Computed values

Experimentally, SiO2 (phase not stated) at ambient pressure has a band gap of 9.0 eV (indirect). When SiO2 [Ama2, no. 40] (under an applied pressure of 4 GPa) is calculated with r2SCAN0, the computed electronic band gap is 9.03 eV.